Simulation summary

TASK gives orthorhombic Fr₂CdTe₂ [Ibam] a computed E_gap of 3.40 eV.

WC predicts that rhombohedral TaW₂B₆ [R-3m] (uniaxial ε_[11-20] = -1.5%, ε⊥ = 0) has a computed E_gap of 0.00 eV.

HISS predicts that Ta3NbMo2 [P4/mmm] has a computed E_gap of 0.00 eV.

DFT-HSE06 gives Y2VSbO8 [I-4m2] a computed E_gap of 5.01 eV.

rev-vdW-DF2 gives trigonal TaWSe₃Te [P3m1] (+1.5% (0001) biaxial strain) a computed E_gap of 0.00 eV.

GW (G0W0 from HSE06) predicts that monoclinic Ba₂CdB₂O₆ [C2/m] has a computed E_gap of 5.82 eV.

mBEEF predicts that SnPtS2Te2 [P3m1] (+1% biaxial strain in the (0001) plane) has a computed E_gap of 0.00 eV.

r²SCAN+D3(BJ)-ATM predicts that trigonal Ti₂Mo₂S₅Te₃ [P3m1] has a computed E_gap of 0.00 eV.